aqueous cleavage of the Si-Si bond of SiH-Si across the dimer of a nine-atom cage cut from Si(100) and capped with H (a cluster model of silicon) by HF, 3 further explicit waters, etchant at 1 mol/L, direct path with no adduct; ωB97M-V/C-PCM//B3LYP-D4 (remark: this method missed its lab check); Gibbs energy of the reactant complex relative to the separated reactants (25 °C) 36.1 kJ/mol; Gibbs energy of the intermediate relative to the separated reactants (with the bond broken and a new group on the center, 25 °C) 96.6 kJ/mol; Gibbs energy of the product complex relative to the separated reactants (25 °C) -41.6 kJ/mol
In2O3 with an amorphous structure, O atom (of a hydroxyl; neighbours In at 2.24 Å (which has 5 O), In at 2.31 Å (6 O), In at 2.44 Å (5 O); H at 0.972 Å; 0.97 Å from the defect) at interstitial H (charge -1; as a hydroxyl; nearest metals In at 2.6 Å, In at 2.7 Å, In at 2.7 Å, In at 3.2 Å and In at 3.2 Å); DFT (r2SCAN) (remark: such values missed their lab check; a learned potential made the glass; it may ionize in a larger cell; metals trap two of the electrons, and in HSE06 such forms are almost never as stable as charge +1; includes a lasting rearrangement of the glass); quadrupole coupling C_Q of ¹⁷O -6.32 MHz; field-gradient asymmetry η 0.33
Al3Sc (#221), free-standing wire, 0.93 nm across and running along [111],, 28 atoms per repeat, as Al21Sc7; DFT (r2SCAN); share of the bulk's bonds lost in the ideal cut (bonds of up to 3.47 Å) 31 %; share of undercoordinated atoms in the ideal cut 86 %
reactant complex of the gas-phase reaction Ru(C2H5)Cp(CO) + SiH3OH → RuH(OSiH3)(C2H5)Cp(CO), singlet; second reactant: a molecular model of a lone silanol, in its smallest model; surface modeled: silica; ωB97X-D3(BJ); entropy at 298 K and 1 bar relative to the separated reactants -160.5 J/(mol K); total Hirshfeld charge on the first reactant's atoms 0.10 e
polar orthorhombic (Pca21) Hf0.5Zr0.5O2 with In on 12.5% of the cation sites and Nb on 12.5% of the cation sites, stress-free, one quasi-random Hf12Zr12In4Nb4O64 cell, single domain, axis 1 the long one and 3 along the polarization as counted from fluorite; DFT (r2SCAN) (remark: not checked against measurements); piezoelectric constant e33 -1.73 C/m²; piezoelectric constant e31 -3.11 C/m²; piezoelectric constant e32 -1.99 C/m²; piezoelectric constant e15 -0.49 C/m²; piezoelectric constant e24 0.66 C/m²
amorphous SiO2 with 4.1 OH per nm², reaction O-[C3H9Si]* + Si2Cl6 → O-Si(SiCl3)Cl2* + [C3H9Si]Cl at a full inhibitor layer of (dimethylamino)trimethylsilane (bound by SiMe3(NMe2) + H* → SiC3H9* + C2H7N; 2.8 per nm²), less one molecule per cell,, 1.45 nm² cell; rev-vdW-DF2//r²SCAN+rVV10 (remark: not checked against measurements; a higher saddle may lie on the way; one patch of a glass that a learned potential made; the slab has a lower form); transition-state energy (relative to the separated reactants) 1.92 eV; activation barrier (from the adsorbed state) 2.43 eV
amorphous indium gallium zinc oxide with an atomic ratio of In:Ga:Zn = 2:1:2, Ga atom (bonded to 4 O; 2.69 Å from the defect) at an O vacancy (charge +2; the missing O was bonded to 1 In, 1 Ga and 1 Zn; nearest metals Zn at 2.3 Å, Ga at 2.7 Å, In at 3.0 Å, In at 3.1 Å and Ga at 3.4 Å); HSE06 on r²SCAN geometries (remark: such values missed their lab check; a learned potential made the glass; the sign means little, as η is near 1); quadrupole coupling C_Q of ⁷¹Ga -29.3 MHz
a-Al2O3 with a surface OH coverage of 7.2 per nm², reaction [C6H5S]* + Mo(CO)6 → [C6H5S]Mo(CO)5* + CO at a full inhibitor layer of benzenethiol (bound by PhSH + OH* → C6H5S* + H2O; 2.7 per nm²), less one molecule per cell,, 1.11 nm² cell; r²SCAN+rVV10 (remark: not checked against measurements; one patch of a glass that a learned potential made; the slab has a lower form); transition-state energy (relative to the separated reactants) 0.30 eV; activation barrier (from the adsorbed state) 1.02 eV; reaction energy (from the separated reactants to the adsorbed products) -0.31 eV; reaction energy (from the separated reactants to the separated products) -0.15 eV
a-TiO2 with a surface OH coverage of 4.1 per nm², reaction O-[C6H11]* + MoO2Cl2 → O-MoOCl2(O[C6H11])* at a full inhibitor layer of 3-hexyne (bound by hexyne + H* → C6H11*; 2.7 per nm²), less one molecule per cell,, 1.46 nm² cell; HSE06-D3(BJ)//r²SCAN+rVV10 (remark: not checked against measurements; one patch of a glass that a learned potential made); transition-state energy (relative to the separated reactants) 0.51 eV; activation barrier (from the adsorbed state) 1.54 eV; reaction energy (from the separated reactants to the adsorbed products) -1.13 eV
amorphous In-Ga-Zn oxide (In:Ga:Zn = 5:1:3), In atom (bonded to 5 O at 2.04 to 2.40 Å), defect-free, quenched sample 4; LAK on r²SCAN geometries (remark: such values missed their lab check, which had only other elements; a learned potential made the glass); quadrupole coupling C_Q of ¹¹⁵In -291 MHz
reaction Rh(cyclo[CH2CH2CHCHCH2CHCHCH])(Cp)* → Rh(Cp)* + cyclo[CH2CH2CHCHCH2CHCHCH]* on Rh(211); RPBE//rev-vdW-DF2 (remark: the barrier may be far too high, as the path may not begin at the reactant's lowest pose); activation barrier from the adsorbed reactant 0.90 eV
AlH2F* dissociation to AlH2* + F* at the (110) surface of molybdenum; RPBE//rev-vdW-DF2 (remark: this method puts whole depositions too far uphill); reaction energy (each species adsorbed separately) 0.97 eV
gas-phase dissociative ionization e⁻ + SnMe(NH2) → SnMe⁺ + NH2 + 2 e⁻; r²SCAN-D4//ωB97X-D3(BJ) (remark: not checked against measurements); thermochemical threshold energy at 0 K 9.99 eV
Ni2SnP (Pnma), r2SCAN structure, axes b < c < a; r²SCAN+SOC + Boltzmann transport with a constant relaxation time (remark: the same calculation in r2SCAN missed its lab check on Hall coefficients for a constant mean free path; so anisotropic that a polycrystal's value can lie far from the mean); ordinary weak-field Hall coefficient at 295 K (negative if electron-like) (field along a) 3.28 ×10⁻¹⁰ m³/C; ordinary weak-field Hall coefficient at 295 K (negative if electron-like) (field along b) 0.074 ×10⁻¹⁰ m³/C; ordinary weak-field Hall coefficient at 295 K (negative if electron-like) (field along c) 2.35 ×10⁻¹⁰ m³/C; ordinary weak-field Hall coefficient at 295 K (negative if electron-like) (averaged over directions) 1.90 ×10⁻¹⁰ m³/C
dimer-reconstructed Si(100)-(2×1) surface with each dimer atom capped by one H, etch step Cl2(g) → Cl (on its neighbour Si) + Cl (on the site's own Si), with the surface's Si-Si (the named bond) parted (the first reaction of Cl2 near the Si-Si dimer bond of (*Si)2(*SiH)SiH), 1.18 nm² cell; HSE06-D3(BJ)//r²SCAN+rVV10 with a CCSD(T) cluster correction (remark: not checked against measurements); adsorption energy before reaction (negative if bound) -0.20 eV; reaction energy (from the separated reactants to the product) -3.52 eV
metal-ferroelectric-metal stack of (001)-oriented P4mm BaTiO3 and V(001) electrodes at zero bias, 17 cation planes thick, ending in BaO, bcc V strained to fit the film, abrupt single-domain model, polarity named as it started, planes counted from the interface that the polarization points away from; r²SCAN+rVV10 (remark: not checked against measurements; the electrode is strained by up to 5.9%; the film lost most of its polarization as it relaxed); mean cation Bader charge in cation plane 7 1.56 e; mean cation Bader charge in cation plane 8 2.26 e; mean cation Bader charge in cation plane 9 1.55 e; mean cation Bader charge in cation plane 10 2.25 e; mean cation Bader charge in cation plane 11 1.55 e; mean cation Bader charge in cation plane 12 2.25 e
initially unpassivated gold (100) surface with bromine adsorbed to an areal density of 17.8 atoms/nm², reaction Br(g) → Br(surface), 1.34 nm² cell; rev-vdW-DF2//r²SCAN+rVV10 (remark: r2SCAN+rVV10 missed its lab check; a rebuilt layer, which a real surface needn't reach); mean reaction energy (from zero up to this coverage) -1.84 eV
rutile GeO2 (P42/mnm), Al on Ge's site, charge 0, spin 1/2, about Cs symmetry, nucleus: O with 2 Ge at 1.85 to 1.87 Å and 1 Al at 1.91 Å, 2.66 Å from the atom with the most spin, mean of 2 alike; hybrid DFT (HSE06); principal ¹⁷O hyperfine value (smallest in size) 0.61 MHz; principal ¹⁷O hyperfine value (middle in size) 0.73 MHz; principal ¹⁷O hyperfine value (largest in size) -19.2 MHz; core-polarization part of the isotropic ¹⁷O hyperfine coupling 5.35 MHz
intermediate state in Al-O bond cleavage by F⁻(aq) in Al2O3 modeled as the cluster Al(OH)F(H2O)-OAl(OH)2(H2O), 3 further explicit waters, etchant at 1 mol/L, a path on which the metal first binds the new group; at this point: with the bond whole and a new group other than water on the metal; B3LYP-D4/C-PCM; Al-O distance (bond to the leaving group) 1.785 Å
In-Ga-O in the amorphous phase (In:Ga at. ratio 1:5), O atom (neighbours Ga at 1.88 Å (which has 3 O), Ga at 1.89 Å (4 O), In at 2.19 Å (5 O); 2.31 Å from the defect) at an O vacancy holding one H (charge 0; as H on metal; the missing O was bonded to 1 In and 3 Ga; nearest metals Ga at 1.9 Å, Ga at 2.1 Å, In at 2.3 Å, Ga at 2.3 Å and In at 3.5 Å); DFT (r2SCAN) (remark: not checked against measurements; a learned potential made the glass; it may ionize in a larger cell; this form is never the stable one in HSE06); isotropic ¹⁷O hyperfine coupling -72.3 MHz; principal ¹⁷O hyperfine value (smallest in size) -63.9 MHz; principal ¹⁷O hyperfine value (middle in size) -64.3 MHz; principal ¹⁷O hyperfine value (largest in size) -88.8 MHz
Lu-doped zinc-blende GaN (8.33% of cations replaced), stress-free, one quasi-random Ga44Lu4N48 cell; r²SCAN+rVV10; volume per cation site 23.39 Å³
reaction YCl3(CO)(g) → YCl2(CO)(g) + Cl(g); r²SCAN-D4//ωB97X-D3(BJ) (remark: not checked against measurements); bond dissociation energy at 0 K 4.85 eV
NbBr5* + SiCl3* → NbBr4* + SiBrCl3* on NbSi2(10-12) (Si termination); optB88-vdW//rev-vdW-DF2 (remark: this method puts whole depositions too far uphill); reaction energy (each species adsorbed separately) 0.28 eV
gas-phase reaction ZnMe(NEt2) → ZnHMe + EtN=CHMe; transition-state theory on ωB97M(2)//PBE0-D3(BJ) (remark: not checked against measurements); log10 of the high-pressure rate constant in s⁻¹ (200 °C) -5.9; log10 of the high-pressure rate constant in s⁻¹ (300 °C) -2.5; log10 of the high-pressure rate constant in s⁻¹ (400 °C) 0.0
gaseous MoCl3(NMe2)⁺, doublet, cation of: trichloro(dimethylamido)molybdenum; ωB97X-D3(BJ); largest Cl-Mo-N angle 112 degrees
metal-ferroelectric-metal stack of (001)-oriented P4mm PbTiO3 and Pt(001) electrodes at zero bias, 17 cation planes thick, ending in TiO2, fcc Pt strained to fit the film, abrupt single-domain model, with Nb in place of all the outermost cations at its top interface; LDA on r²SCAN+rVV10 geometries (remark: not checked against measurements; a band edge may be pinned at the Fermi level; such voltages were far off in lab checks, mostly with the wrong sign); built-in voltage (top electron barrier minus bottom, at zero displacement field) -0.14 V
gas-phase dissociation AlMe(NH2)2 → Al(NH2)2 + CH3; CCSD(T)//ωB97X-D3(BJ) (remark: not checked against measurements); bond dissociation energy at 0 K 3.63 eV
alpha-SnO, interstitial Mo (Mo_i), in the growth that favours it most, with chemical potentials relative to the elements of -0.61 eV for Mo; r²SCAN+rVV10 with HSE06 band edges (remark: an unsure finite-size correction; a lower state may be missing; not checked against measurements); formation energy with Fermi level at valence band top (charge +1) 4.31 eV; formation energy with Fermi level at valence band top (charge 0) 4.54 eV; formation energy with Fermi level at valence band top (charge -1) 5.13 eV; formation energy with Fermi level in mid gap 4.45 eV
Si0.5Ge0.5(100)-(2×1), with one H on each dimer atom, reaction Ge-H* + Ge2H6 → Ge-GeH3* + GeH4, 1.22 nm² cell, gas at 10 Pa; transition-state theory on r²SCAN+rVV10 (remark: this method missed its lab check on sticking probabilities; one random arrangement of the alloy; with estimated vibrations); log10 of the prefactor of the reaction from the adsorbed state in s⁻¹ (250 °C) 12.4; log10 of the rate constant of the reaction from the adsorbed state in s⁻¹ (250 °C) -8.8
rhodium cluster (n = 6) on a bare monoclinic-phase HfO2(-111) substrate, lowest form found, unreacted with the surface; HSE06+D3(BJ)//r²SCAN+rVV10 (remark: the same calculation in r2SCAN+rVV10 missed its lab check); binding energy per atom against free atoms (positive if bound) 3.34 eV; energy to split into adsorbed clusters of 4 and 2 atoms 1.47 eV
cleavage of the Si-N bond in Si(NHSiH3)3-NH2 (a Si3N4 model cluster) by aqueous F⁻, 3 further explicit waters, etchant at 1 mol/L, associative path; DLPNO-CCSD(T)/CBS//B3LYP-D4 plus ωB97M-V/SMD solvation (remark: this method missed its lab check; the change with temperature is unreliable; ωB97M-V's Si-N barriers are far below those from measured etch rates); log10 of the Eyring rate per bond in s⁻¹ (80 °C, 1 mol/L of etchant) 1.6
gaseous MnO(OH)2⁻, quintet, anion of: dihydroxooxomanganese; ωB97X-D3(BJ); zero-point energy 0.767 eV; lowest harmonic wavenumber 128 cm-1; highest harmonic wavenumber 3899 cm-1